Relaxed structures from a DFT study of these cases:
- a 2-atom Ti cluster on bare monoclinic HfO2(-111)
- a single Ti adatom on bare monoclinic HfO2(-111)
- a 3-atom Ti cluster on bare monoclinic HfO2(-111)
- a 4-atom Ti cluster on bare monoclinic HfO2(-111)
- a 5-atom Ti cluster on bare monoclinic HfO2(-111)
- a 6-atom Ti cluster on bare monoclinic HfO2(-111)

They can include metastable forms and reference structures, such as a clean host or a free molecule. Learned potentials proposed many of the starting structures, and made any amorphous part.

A slab (Hf36O72Ti5, net moment 6 μB), relaxed in r2SCAN+rVV10 with the first 36 atoms held:
113
Lattice="11.8704 0 0 -4.9449 11.0328 0 0 0 27.3" pbc="T T F"
O 7.924 3.174 2
O 2.319 6.852 2
O -3.286 10.529 2
O 10.59 0.416 2.448
O 4.985 4.093 2.448
O -0.62 7.771 2.448
O 4.385 0.5 2.553
O -1.22 4.177 2.553
O 5.045 7.855 2.553
O 8.164 0.628 2.949
Hf 9.442 2.306 2.904
O 2.559 4.306 2.949
Hf 3.837 5.984 2.904
O -3.046 7.983 2.949
Hf -1.768 9.662 2.904
O 1.771 1.988 3.136
O 8.036 5.665 3.136
O 2.431 9.343 3.136
Hf 3.79 2.556 3.16
Hf -1.815 6.234 3.16
Hf 4.451 9.911 3.16
Hf 6.25 0.095 3.445
Hf 0.579 0.316 3.425
Hf 0.645 3.772 3.445
Hf 6.844 3.994 3.425
Hf 6.91 7.45 3.445
Hf 1.239 7.671 3.425
O 5.826 2.098 3.943
O 0.221 5.776 3.943
O 6.486 9.454 3.943
O -0.571 2.208 4.154
O 5.695 5.886 4.154
O 0.09 9.564 4.154
O 8.513 3.06 4.492
O 2.908 6.738 4.492
O -2.697 10.416 4.492
O 3.725 2.894 5.129
O -1.869 6.551 5.131
O 4.388 10.241 5.138
O 6.63 0.148 5.504
O 1.037 3.856 5.505
O 7.292 7.54 5.493
O 0.23 0.264 5.736
O 6.479 3.955 5.718
O 0.899 7.621 5.728
Hf -0.11 5.69 6.029
Hf 6.135 9.383 6.029
Hf 5.48 2.033 6.057
O 4.223 0.416 6.246
O -1.37 4.105 6.246
O 4.877 7.782 6.215
Hf -0.281 2.243 6.305
Hf 5.976 5.916 6.28
Hf 0.377 9.586 6.273
Hf 8.521 3.526 6.477
Hf 2.936 7.215 6.498
O -1.59 9.031 6.541
Hf -2.678 10.888 6.479
O 9.645 1.669 6.563
O 4.039 5.36 6.596
Hf -2.84 7.436 6.722
Hf 8.366 0.102 6.757
Hf 2.79 3.738 6.77
O 8.021 5.518 7.021
O 1.778 1.832 7.056
O 2.417 9.189 7.094
O 7.23 1.942 7.21
O 1.625 5.604 7.287
O -4.009 9.266 7.284
O 4.487 2.88 7.64
O -1.059 6.623 7.623
O 5.19 10.231 7.659
O -0.269 2.549 8.339
O 6.027 6.398 8.323
O 0.336 9.902 8.321
O 8.89 3.648 8.578
O 3.215 7.248 8.637
O -2.456 10.91 8.604
O 8.035 -0.001 8.835
O -3.168 7.348 8.815
O 2.386 3.657 8.891
Hf 1.363 1.723 9.328
Hf 7.733 5.422 9.294
Hf 1.991 5.686 9.334
Hf -3.64 9.318 9.332
Hf 7.65 2.062 9.392
Hf 2.087 9.168 9.361
O 6.405 3.812 9.461
O 5.635 1.394 9.633
Hf -1.084 6.986 9.581
Hf 5.128 10.504 9.633
Hf 4.401 3.168 9.712
O 0.052 5.173 9.705
O 0.221 0.05 9.756
O 0.921 7.507 9.794
Hf -0.644 10.809 9.799
Hf -1.275 3.571 9.868
Hf 5.039 7.07 9.888
O 6.365 8.721 9.891
O 9.617 1.487 10.177
O -1.753 8.974 10.229
O 3.217 1.579 10.34
O 3.82 5.297 10.254
O 3.916 8.987 10.343
O -2.315 5.579 10.436
O 0.354 2.615 10.906
O 6.495 6.015 10.887
O 1.008 10.179 10.857
Ti 6.671 3.988 11.569
Ti 6.277 1.096 11.664
Ti 8.862 2.011 11.974
Ti 9.067 4.517 12.093
Ti -0.54 2.937 12.577

A slab (Hf36O72Ti5, net moment 6 μB), relaxed in r2SCAN+rVV10 with the first 36 atoms held:
113
Lattice="11.8704 0 0 -4.9449 11.0328 0 0 0 27.3" pbc="T T F"
O 7.924 3.174 2
O 2.319 6.852 2
O -3.286 10.529 2
O 10.59 0.416 2.448
O 4.985 4.093 2.448
O -0.62 7.771 2.448
O 4.385 0.5 2.553
O -1.22 4.177 2.553
O 5.045 7.855 2.553
O 8.164 0.628 2.949
Hf 9.442 2.306 2.904
O 2.559 4.306 2.949
Hf 3.837 5.984 2.904
O -3.046 7.983 2.949
Hf -1.768 9.662 2.904
O 1.771 1.988 3.136
O 8.036 5.665 3.136
O 2.431 9.343 3.136
Hf 3.79 2.556 3.16
Hf -1.815 6.234 3.16
Hf 4.451 9.911 3.16
Hf 6.25 0.095 3.445
Hf 0.579 0.316 3.425
Hf 0.645 3.772 3.445
Hf 6.844 3.994 3.425
Hf 6.91 7.45 3.445
Hf 1.239 7.671 3.425
O 5.826 2.098 3.943
O 0.221 5.776 3.943
O 6.486 9.454 3.943
O -0.571 2.208 4.154
O 5.695 5.886 4.154
O 0.09 9.564 4.154
O 8.513 3.06 4.492
O 2.908 6.738 4.492
O -2.697 10.416 4.492
O 3.736 2.874 5.132
O -1.875 6.565 5.138
O 4.385 10.25 5.127
O 6.641 0.179 5.505
O 1.028 3.859 5.494
O 7.291 7.505 5.505
O 0.218 0.279 5.718
O 6.503 3.946 5.728
O 0.889 7.618 5.737
Hf 5.497 2.013 6.028
Hf -0.129 5.705 6.032
Hf 6.138 9.39 6.059
O 4.234 0.429 6.243
O -1.388 4.105 6.211
O 4.882 7.77 6.243
Hf -0.289 2.239 6.281
Hf 5.981 5.911 6.276
Hf 0.381 9.599 6.299
Hf 8.541 3.54 6.495
O 4.015 5.349 6.542
Hf 2.928 7.208 6.48
Hf -2.686 10.88 6.477
O 9.646 1.687 6.596
O -1.563 9.025 6.563
Hf 2.764 3.757 6.723
Hf 8.4 0.064 6.768
Hf -2.841 7.457 6.755
O 1.758 1.837 7.03
O 8.026 5.516 7.091
O 2.436 9.186 7.054
O -3.975 9.298 7.211
O 7.23 1.932 7.282
O 1.596 5.582 7.286
O 4.544 2.938 7.628
O 5.144 10.235 7.632
O -1.075 6.55 7.665
O -0.233 2.727 8.324
O 5.941 6.223 8.322
O 0.384 9.916 8.331
O 8.824 3.571 8.629
O 3.154 7.224 8.602
O -2.318 11.001 8.59
O 2.437 3.666 8.822
O -3.166 7.365 8.839
O 3.044 11.022 8.882
Hf 1.469 1.743 9.296
Hf 7.598 2.01 9.332
Hf 1.965 5.641 9.333
Hf 2.029 9.08 9.313
O 0.132 0.134 9.433
Hf 7.691 5.493 9.352
Hf -3.572 9.419 9.386
Hf 4.524 3.313 9.582
Hf -1.138 6.834 9.643
O 6.286 8.745 9.606
O 5.66 1.498 9.72
O 0.877 7.408 9.736
Hf 5.052 10.521 9.723
O 6.526 3.832 9.785
Hf 4.961 7.136 9.811
Hf -1.237 3.402 9.88
O 0.101 5.047 9.906
Hf -0.599 10.927 9.864
O 3.85 5.293 10.237
O -1.616 8.869 10.202
O 9.416 1.636 10.261
O -2.346 5.307 10.332
O 3.861 8.936 10.327
O 3.302 1.887 10.438
O 6.645 6.502 10.843
O 0.217 2.327 10.89
O 1.036 9.973 10.873
Ti 0.361 0.329 11.529
Ti 6.902 8.45 11.644
Ti -2.31 9.426 11.994
Ti 2.926 0.903 12.168
Ti 0.176 10.271 12.597

A slab (Hf36O72Ti5), relaxed in r2SCAN+rVV10 with the first 36 atoms held:
113
Lattice="11.8704 0 0 -4.9449 11.0328 0 0 0 27.3" pbc="T T F"
O 7.924 3.174 2
O 2.319 6.852 2
O -3.286 10.529 2
O 10.59 0.416 2.448
O 4.985 4.093 2.448
O -0.62 7.771 2.448
O 4.385 0.5 2.553
O -1.22 4.177 2.553
O 5.045 7.855 2.553
O 8.164 0.628 2.949
Hf 9.442 2.306 2.904
O 2.559 4.306 2.949
Hf 3.837 5.984 2.904
O -3.046 7.983 2.949
Hf -1.768 9.662 2.904
O 1.771 1.988 3.136
O 8.036 5.665 3.136
O 2.431 9.343 3.136
Hf 3.79 2.556 3.16
Hf -1.815 6.234 3.16
Hf 4.451 9.911 3.16
Hf 6.25 0.095 3.445
Hf 0.579 0.316 3.425
Hf 0.645 3.772 3.445
Hf 6.844 3.994 3.425
Hf 6.91 7.45 3.445
Hf 1.239 7.671 3.425
O 5.826 2.098 3.943
O 0.221 5.776 3.943
O 6.486 9.454 3.943
O -0.571 2.208 4.154
O 5.695 5.886 4.154
O 0.09 9.564 4.154
O 8.513 3.06 4.492
O 2.908 6.738 4.492
O -2.697 10.416 4.492
O 3.742 2.886 5.131
O -1.877 6.566 5.136
O 4.394 10.263 5.124
O 6.644 0.189 5.506
O 1.03 3.857 5.492
O 7.294 7.506 5.503
O 0.219 0.278 5.722
O 6.505 3.949 5.731
O 0.885 7.617 5.738
Hf 5.495 2.015 6.031
Hf -0.128 5.704 6.027
Hf 6.145 9.387 6.051
O 4.23 0.431 6.215
O -1.393 4.106 6.199
O 4.877 7.773 6.211
Hf -0.29 2.238 6.274
Hf 5.981 5.916 6.271
Hf 0.378 9.604 6.307
Hf 8.541 3.542 6.5
Hf 2.926 7.218 6.48
Hf -2.676 10.878 6.488
O 9.646 1.684 6.609
O 4.029 5.348 6.558
O -1.567 9.025 6.561
Hf 2.77 3.76 6.72
Hf 8.391 0.065 6.756
Hf -2.843 7.462 6.753
O 1.765 1.837 7.024
O 2.43 9.195 7.036
O 8.023 5.516 7.104
O -3.981 9.298 7.218
O 7.222 1.939 7.296
O 1.598 5.577 7.278
O 4.538 2.913 7.642
O 5.133 10.197 7.633
O -1.077 6.551 7.653
O -0.217 2.76 8.299
O 5.977 6.324 8.312
O 0.35 9.945 8.326
O 8.831 3.579 8.641
O 3.179 7.197 8.581
O -2.281 11.015 8.618
O 2.448 3.667 8.821
O -3.147 7.391 8.836
O 8.003 0.011 8.863
Hf 1.486 1.745 9.256
Hf 7.599 2.017 9.341
Hf 1.972 5.647 9.322
Hf 2.007 9.116 9.329
O 0.117 0.164 9.379
Hf 7.702 5.517 9.358
Hf -3.532 9.453 9.393
Hf 4.51 3.297 9.598
Hf -1.129 6.859 9.62
O 6.514 3.864 9.731
O 0.887 7.408 9.706
Hf 5.044 10.54 9.679
O 5.664 1.529 9.825
Hf 4.948 7.134 9.797
O 6.335 8.78 9.755
Hf -1.212 3.422 9.863
O 0.102 5.067 9.896
Hf -0.515 10.861 10.023
O 9.444 1.631 10.249
O 3.867 5.301 10.233
O -2.341 5.336 10.335
O -1.562 8.868 10.259
O 3.895 8.93 10.277
O 3.266 1.904 10.512
O 0.271 2.38 10.843
O 1.088 10.005 10.791
O 6.619 6.507 10.873
Ti 0.242 0.377 11.523
Ti 6.969 8.421 11.678
Ti -2.553 9.45 11.986
Ti 2.555 0.99 12.17
Ti -4.319 10.351 13.793

A slab (Hf36O72Ti5), relaxed in r2SCAN+rVV10 with the first 36 atoms held:
113
Lattice="11.8704 0 0 -4.9449 11.0328 0 0 0 27.3" pbc="T T F"
O 7.924 3.174 2
O 2.319 6.852 2
O -3.286 10.529 2
O 10.59 0.416 2.448
O 4.985 4.093 2.448
O -0.62 7.771 2.448
O 4.385 0.5 2.553
O -1.22 4.177 2.553
O 5.045 7.855 2.553
O 8.164 0.628 2.949
Hf 9.442 2.306 2.904
O 2.559 4.306 2.949
Hf 3.837 5.984 2.904
O -3.046 7.983 2.949
Hf -1.768 9.662 2.904
O 1.771 1.988 3.136
O 8.036 5.665 3.136
O 2.431 9.343 3.136
Hf 3.79 2.556 3.16
Hf -1.815 6.234 3.16
Hf 4.451 9.911 3.16
Hf 6.25 0.095 3.445
Hf 0.579 0.316 3.425
Hf 0.645 3.772 3.445
Hf 6.844 3.994 3.425
Hf 6.91 7.45 3.445
Hf 1.239 7.671 3.425
O 5.826 2.098 3.943
O 0.221 5.776 3.943
O 6.486 9.454 3.943
O -0.571 2.208 4.154
O 5.695 5.886 4.154
O 0.09 9.564 4.154
O 8.513 3.06 4.492
O 2.908 6.738 4.492
O -2.697 10.416 4.492
O 3.72 2.898 5.15
O -1.875 6.571 5.12
O 4.4 10.242 5.136
O 6.635 0.173 5.499
O 1.036 3.829 5.515
O 7.296 7.534 5.494
O 0.246 0.284 5.742
O 6.498 3.933 5.728
O 0.876 7.625 5.728
Hf 6.149 9.372 6.028
Hf 5.445 2.038 6.057
Hf -0.108 5.699 6.063
O 4.213 0.419 6.194
O -1.393 4.092 6.224
Hf 5.985 5.908 6.25
Hf -0.271 2.251 6.28
O 4.89 7.789 6.253
Hf 0.373 9.593 6.279
Hf 8.537 3.514 6.466
O 4.049 5.353 6.531
Hf 2.907 7.179 6.488
Hf -2.668 10.91 6.497
O 9.629 1.661 6.568
O -1.569 9.04 6.584
Hf 8.36 0.07 6.729
Hf -2.81 7.427 6.738
Hf 2.801 3.789 6.831
O 8.044 5.5 7.034
O 2.422 9.181 7.04
O 1.773 1.869 7.143
O 1.631 5.607 7.248
O 7.195 1.894 7.292
O -3.998 9.286 7.274
O -1.145 6.542 7.62
O 4.531 2.86 7.694
O 5.188 10.247 7.665
O -0.307 2.631 8.307
O 5.976 6.223 8.269
O 0.43 10.093 8.316
O 8.728 3.539 8.592
O 3.283 7.295 8.602
O -2.354 10.885 8.589
O 3.089 11.023 8.839
O -3.248 7.363 8.85
O 2.573 3.792 8.979
Hf 7.651 5.378 9.238
Hf 7.542 1.96 9.331
Hf 2.121 9.096 9.304
Hf -3.591 9.392 9.312
Hf 1.403 1.867 9.374
O 0.717 7.538 9.417
Hf 1.953 5.83 9.523
O -0.015 5.09 9.617
Hf 5.16 10.707 9.606
O 0.257 0.216 9.682
Hf -1.257 6.862 9.685
Hf 5.122 7.41 9.657
Hf 4.455 3.046 9.826
Hf -1.347 3.459 9.805
O 6.477 3.735 9.803
O 6.386 8.973 9.894
Hf -0.597 10.727 9.873
O 5.702 1.336 9.954
O 9.431 1.626 10.241
O 9.427 5.277 10.291
O -1.803 8.979 10.269
O 3.214 1.502 10.351
O 3.961 9.22 10.444
O 6.651 6.331 10.743
O 0.339 2.798 10.834
O 0.869 9.689 10.902
O 4.087 4.081 11.547
Ti 0.334 4.767 11.649
Ti 0.899 7.745 11.564
Ti 5.188 5.594 11.732
Ti 3.434 7.745 11.846
Ti 2.502 5.427 12.277

A slab (Hf36O72Ti5, net moment 4 μB), relaxed in PBEsol with the first 36 atoms held:
113
Lattice="11.8704 0 0 -4.9449 11.0328 0 0 0 27.3" pbc="T T F"
O 7.924 3.174 2
O 2.319 6.852 2
O -3.286 10.529 2
O 10.59 0.416 2.448
O 4.985 4.093 2.448
O -0.62 7.771 2.448
O 4.385 0.5 2.553
O -1.22 4.177 2.553
O 5.045 7.855 2.553
O 8.164 0.628 2.949
Hf 9.442 2.306 2.904
O 2.559 4.306 2.949
Hf 3.837 5.984 2.904
O -3.046 7.983 2.949
Hf -1.768 9.662 2.904
O 1.771 1.988 3.136
O 8.036 5.665 3.136
O 2.431 9.343 3.136
Hf 3.79 2.556 3.16
Hf -1.815 6.234 3.16
Hf 4.451 9.911 3.16
Hf 6.25 0.095 3.445
Hf 0.579 0.316 3.425
Hf 0.645 3.772 3.445
Hf 6.844 3.994 3.425
Hf 6.91 7.45 3.445
Hf 1.239 7.671 3.425
O 5.826 2.098 3.943
O 0.221 5.776 3.943
O 6.486 9.454 3.943
O -0.571 2.208 4.154
O 5.695 5.886 4.154
O 0.09 9.564 4.154
O 8.513 3.06 4.492
O 2.908 6.738 4.492
O -2.697 10.416 4.492
O 3.735 2.874 5.13
O -1.874 6.558 5.135
O 4.381 10.247 5.128
O 6.64 0.179 5.504
O 1.026 3.863 5.492
O 7.285 7.504 5.501
O 0.214 0.279 5.712
O 6.502 3.942 5.724
O 0.892 7.617 5.732
Hf 5.492 2.009 6.022
Hf -0.128 5.698 6.024
Hf 6.133 9.383 6.047
O 4.231 0.426 6.24
O -1.389 4.101 6.212
O 4.879 7.77 6.246
Hf -0.287 2.241 6.278
Hf 5.984 5.91 6.279
Hf 0.381 9.599 6.299
Hf 8.537 3.534 6.496
Hf 2.922 7.209 6.485
Hf -2.697 10.883 6.474
O 9.646 1.683 6.599
O 4.016 5.357 6.553
O -1.563 9.024 6.565
Hf 2.766 3.761 6.726
Hf -2.84 7.453 6.744
Hf 8.391 0.065 6.772
O 1.752 1.842 7.024
O 8.021 5.507 7.082
O 2.43 9.188 7.062
O -3.979 9.294 7.192
O 7.231 1.928 7.281
O 1.599 5.585 7.283
O 4.542 2.94 7.616
O 5.144 10.238 7.632
O -1.072 6.55 7.65
O -0.234 2.725 8.325
O 5.949 6.23 8.327
O 0.386 9.916 8.334
O 8.819 3.569 8.642
O 3.136 7.245 8.618
O -2.325 10.995 8.571
O 2.441 3.669 8.819
O -3.17 7.339 8.814
O 3.035 11.016 8.884
Hf 1.462 1.745 9.3
Hf 7.598 2.009 9.328
Hf 1.967 5.643 9.33
Hf 2.01 9.083 9.336
Hf 7.688 5.487 9.354
Hf -3.563 9.384 9.354
O 0.16 0.123 9.45
Hf 4.522 3.306 9.57
Hf -1.142 6.823 9.622
O 6.299 8.749 9.59
O 5.652 1.491 9.691
Hf 5.065 10.532 9.69
O 6.522 3.824 9.798
Hf 4.957 7.135 9.823
O 0.867 7.406 9.751
Hf -0.631 10.934 9.839
Hf -1.221 3.384 9.891
O 0.104 5.046 9.904
O 9.43 1.607 10.244
O 3.85 5.294 10.232
O -1.666 8.831 10.218
O -2.341 5.312 10.339
O 3.871 8.962 10.326
O 3.302 1.888 10.434
O 0.214 2.309 10.894
O 6.659 6.51 10.85
O 0.938 9.961 10.911
Ti 0.517 0.233 11.514
Ti 6.836 8.476 11.583
Ti -2.386 9.451 12.009
Ti 2.882 0.91 12.137
Ti -0.021 10.35 12.535

A slab (Hf36O72Ti5, net moment 4 μB), relaxed in rev-vdW-DF2 with the first 36 atoms held:
113
Lattice="11.8704 0 0 -4.9449 11.0328 0 0 0 27.3" pbc="T T F"
O 7.924 3.174 2
O 2.319 6.852 2
O -3.286 10.529 2
O 10.59 0.416 2.448
O 4.985 4.093 2.448
O -0.62 7.771 2.448
O 4.385 0.5 2.553
O -1.22 4.177 2.553
O 5.045 7.855 2.553
O 8.164 0.628 2.949
Hf 9.442 2.306 2.904
O 2.559 4.306 2.949
Hf 3.837 5.984 2.904
O -3.046 7.983 2.949
Hf -1.768 9.662 2.904
O 1.771 1.988 3.136
O 8.036 5.665 3.136
O 2.431 9.343 3.136
Hf 3.79 2.556 3.16
Hf -1.815 6.234 3.16
Hf 4.451 9.911 3.16
Hf 6.25 0.095 3.445
Hf 0.579 0.316 3.425
Hf 0.645 3.772 3.445
Hf 6.844 3.994 3.425
Hf 6.91 7.45 3.445
Hf 1.239 7.671 3.425
O 5.826 2.098 3.943
O 0.221 5.776 3.943
O 6.486 9.454 3.943
O -0.571 2.208 4.154
O 5.695 5.886 4.154
O 0.09 9.564 4.154
O 8.513 3.06 4.492
O 2.908 6.738 4.492
O -2.697 10.416 4.492
O 3.73 2.873 5.145
O 4.378 10.247 5.143
O -1.879 6.561 5.151
O 6.644 0.18 5.518
O 1.031 3.864 5.506
O 7.291 7.506 5.516
O 0.212 0.276 5.733
O 6.499 3.94 5.743
O 0.887 7.614 5.753
Hf 5.493 2.012 6.043
Hf -0.128 5.701 6.045
Hf 6.135 9.386 6.07
O -1.392 4.101 6.233
O 4.228 0.425 6.268
Hf -0.287 2.241 6.303
Hf 5.983 5.91 6.304
O 4.878 7.768 6.269
Hf 0.381 9.598 6.324
Hf 8.534 3.529 6.518
Hf 2.92 7.203 6.505
Hf -2.697 10.873 6.496
O 9.645 1.678 6.62
O 4.014 5.35 6.565
O -1.566 9.018 6.583
Hf 8.39 0.056 6.799
Hf 2.765 3.752 6.754
Hf -2.845 7.443 6.778
O 1.752 1.836 7.057
O 8.022 5.504 7.112
O 2.431 9.184 7.087
O -3.986 9.288 7.24
O 7.224 1.921 7.321
O 1.592 5.579 7.322
O 4.55 2.938 7.658
O -1.069 6.542 7.695
O 5.147 10.23 7.673
O -0.245 2.717 8.367
O 5.936 6.207 8.372
O 0.374 9.898 8.375
O -2.329 10.99 8.618
O 8.819 3.564 8.679
O 3.145 7.237 8.65
O 2.441 3.662 8.861
O -3.174 7.333 8.869
O 3.036 11.006 8.929
Hf 1.459 1.74 9.348
Hf 7.594 1.999 9.383
Hf 7.684 5.478 9.413
Hf 1.966 5.636 9.383
Hf 2.011 9.079 9.388
Hf -3.572 9.379 9.42
O 0.149 0.123 9.506
Hf 4.518 3.298 9.629
O 5.646 1.474 9.735
Hf -1.143 6.818 9.681
O 6.292 8.736 9.654
O 0.869 7.402 9.814
Hf 5.062 10.523 9.751
O 6.522 3.812 9.874
Hf 4.951 7.123 9.885
Hf -0.637 10.916 9.903
Hf -1.228 3.379 9.953
O 0.102 5.035 9.959
O 9.421 1.6 10.32
O 3.839 5.287 10.31
O -1.658 8.831 10.282
O -2.348 5.303 10.416
O 3.863 8.947 10.402
O 3.296 1.88 10.502
O 6.658 6.494 10.918
O 0.225 2.312 10.96
O 0.959 9.962 10.972
Ti 0.51 0.233 11.602
Ti 6.846 8.47 11.682
Ti -2.365 9.442 12.1
Ti 2.884 0.915 12.233
Ti 0.02 10.35 12.624

A slab (Hf36O72Ti5, net moment 4 μB), relaxed in PBEsol with the first 36 atoms held:
113
Lattice="11.8704 0 0 -4.9449 11.0328 0 0 0 27.3" pbc="T T F"
O 7.924 3.174 2
O 2.319 6.852 2
O -3.286 10.529 2
O 10.59 0.416 2.448
O 4.985 4.093 2.448
O -0.62 7.771 2.448
O 4.385 0.5 2.553
O -1.22 4.177 2.553
O 5.045 7.855 2.553
O 8.164 0.628 2.949
Hf 9.442 2.306 2.904
O 2.559 4.306 2.949
Hf 3.837 5.984 2.904
O -3.046 7.983 2.949
Hf -1.768 9.662 2.904
O 1.771 1.988 3.136
O 8.036 5.665 3.136
O 2.431 9.343 3.136
Hf 3.79 2.556 3.16
Hf -1.815 6.234 3.16
Hf 4.451 9.911 3.16
Hf 6.25 0.095 3.445
Hf 0.579 0.316 3.425
Hf 0.645 3.772 3.445
Hf 6.844 3.994 3.425
Hf 6.91 7.45 3.445
Hf 1.239 7.671 3.425
O 5.826 2.098 3.943
O 0.221 5.776 3.943
O 6.486 9.454 3.943
O -0.571 2.208 4.154
O 5.695 5.886 4.154
O 0.09 9.564 4.154
O 8.513 3.06 4.492
O 2.908 6.738 4.492
O -2.697 10.416 4.492
O 3.74 2.884 5.133
O -1.877 6.56 5.134
O 4.389 10.256 5.123
O 6.64 0.189 5.503
O 1.028 3.858 5.492
O 7.29 7.506 5.5
O 0.218 0.277 5.716
O 6.506 3.947 5.728
O 0.886 7.613 5.735
Hf 5.49 2.01 6.026
Hf -0.129 5.697 6.021
Hf 6.14 9.382 6.042
O 4.227 0.427 6.212
O -1.396 4.103 6.199
O 4.874 7.769 6.216
Hf -0.288 2.24 6.271
Hf 5.983 5.916 6.274
Hf 0.38 9.604 6.302
Hf 8.535 3.539 6.499
Hf 2.921 7.213 6.483
Hf -2.684 10.877 6.486
O 9.644 1.687 6.605
O 4.028 5.347 6.559
O -1.566 9.024 6.559
Hf 2.771 3.759 6.728
Hf -2.842 7.461 6.749
Hf 8.39 0.068 6.758
O 1.76 1.837 7.021
O 2.423 9.194 7.037
O 8.019 5.515 7.102
O -3.982 9.294 7.207
O 7.22 1.934 7.292
O 1.601 5.572 7.281
O 4.536 2.911 7.642
O -1.076 6.55 7.643
O 5.134 10.21 7.622
O -0.221 2.756 8.298
O 5.974 6.311 8.315
O 0.346 9.944 8.325
O 8.817 3.58 8.643
O 3.172 7.205 8.59
O -2.283 11.006 8.609
O 2.447 3.659 8.83
O -3.145 7.383 8.828
O 7.996 0.006 8.858
Hf 1.473 1.737 9.259
Hf 7.593 2.015 9.336
Hf 1.977 5.646 9.323
Hf 2.006 9.112 9.329
O 0.124 0.15 9.37
Hf 7.695 5.511 9.356
Hf -3.534 9.441 9.373
Hf 4.502 3.284 9.6
Hf -1.129 6.844 9.609
O 6.504 3.858 9.742
O 0.881 7.403 9.709
O 6.328 8.775 9.705
Hf 5.047 10.539 9.664
O 5.656 1.522 9.831
Hf 4.952 7.138 9.803
Hf -1.219 3.414 9.86
O 0.101 5.063 9.896
Hf -0.523 10.85 10.002
O 9.431 1.625 10.239
O 3.867 5.295 10.23
O -2.339 5.331 10.329
O -1.578 8.861 10.266
O 3.898 8.941 10.282
O 3.257 1.873 10.521
O 0.237 2.361 10.847
O 1.067 9.99 10.79
O 6.642 6.524 10.871
Ti 0.298 0.364 11.492
Ti 6.91 8.45 11.653
Ti -2.599 9.402 11.957
Ti 2.531 0.916 12.128
Ti -4.188 10.306 13.745

A slab (Hf36O72Ti5, net moment 4 μB), relaxed in rev-vdW-DF2 with the first 36 atoms held:
113
Lattice="11.8704 0 0 -4.9449 11.0328 0 0 0 27.3" pbc="T T F"
O 7.924 3.174 2
O 2.319 6.852 2
O -3.286 10.529 2
O 10.59 0.416 2.448
O 4.985 4.093 2.448
O -0.62 7.771 2.448
O 4.385 0.5 2.553
O -1.22 4.177 2.553
O 5.045 7.855 2.553
O 8.164 0.628 2.949
Hf 9.442 2.306 2.904
O 2.559 4.306 2.949
Hf 3.837 5.984 2.904
O -3.046 7.983 2.949
Hf -1.768 9.662 2.904
O 1.771 1.988 3.136
O 8.036 5.665 3.136
O 2.431 9.343 3.136
Hf 3.79 2.556 3.16
Hf -1.815 6.234 3.16
Hf 4.451 9.911 3.16
Hf 6.25 0.095 3.445
Hf 0.579 0.316 3.425
Hf 0.645 3.772 3.445
Hf 6.844 3.994 3.425
Hf 6.91 7.45 3.445
Hf 1.239 7.671 3.425
O 5.826 2.098 3.943
O 0.221 5.776 3.943
O 6.486 9.454 3.943
O -0.571 2.208 4.154
O 5.695 5.886 4.154
O 0.09 9.564 4.154
O 8.513 3.06 4.492
O 2.908 6.738 4.492
O -2.697 10.416 4.492
O 3.736 2.883 5.147
O -1.881 6.564 5.15
O 4.387 10.26 5.137
O 6.644 0.19 5.517
O 1.034 3.859 5.505
O 7.295 7.508 5.515
O 0.216 0.275 5.738
O 6.502 3.944 5.748
O 0.882 7.612 5.756
Hf 5.491 2.014 6.047
Hf -0.129 5.701 6.042
Hf 6.14 9.385 6.065
O 4.224 0.427 6.242
O -1.398 4.102 6.22
O 4.873 7.768 6.235
Hf -0.288 2.24 6.295
Hf 5.984 5.916 6.297
Hf 0.38 9.604 6.329
Hf 8.533 3.534 6.521
Hf 2.919 7.208 6.504
Hf -2.685 10.868 6.508
O 9.644 1.681 6.628
O 4.026 5.343 6.576
O -1.568 9.018 6.581
Hf 8.389 0.059 6.787
Hf 2.77 3.752 6.755
Hf -2.845 7.45 6.782
O 1.76 1.831 7.056
O 8.02 5.512 7.128
O 2.424 9.19 7.065
O 7.214 1.929 7.331
O 1.593 5.568 7.319
O -3.988 9.288 7.252
O 4.541 2.907 7.683
O -1.074 6.54 7.689
O 5.136 10.198 7.665
O -0.232 2.749 8.342
O 5.965 6.296 8.357
O 0.341 9.936 8.368
O 3.179 7.2 8.623
O 8.821 3.576 8.679
O -2.288 11.002 8.658
O 7.996 -0.001 8.905
O 2.446 3.654 8.872
O -3.15 7.376 8.88
Hf 1.47 1.735 9.308
O 0.117 0.15 9.429
Hf 7.59 2.009 9.39
Hf 7.692 5.506 9.414
Hf 1.974 5.641 9.375
Hf 2.005 9.111 9.385
Hf -3.544 9.431 9.436
Hf 4.498 3.28 9.656
Hf -1.132 6.84 9.669
Hf 5.045 10.531 9.727
O 6.503 3.851 9.81
O 0.881 7.402 9.771
O 6.323 8.765 9.767
O 5.651 1.509 9.876
Hf -1.225 3.409 9.923
Hf 4.947 7.129 9.862
O 0.1 5.055 9.955
Hf -0.533 10.843 10.066
O 9.423 1.622 10.317
O 3.857 5.29 10.305
O -1.583 8.856 10.332
O -2.346 5.324 10.408
O 3.889 8.93 10.361
O 3.25 1.872 10.586
O 0.246 2.365 10.912
O 6.64 6.507 10.936
O 1.071 9.99 10.859
Ti 0.297 0.362 11.582
Ti 6.908 8.445 11.748
Ti -2.602 9.404 12.047
Ti 2.54 0.928 12.226
Ti -4.226 10.293 13.853
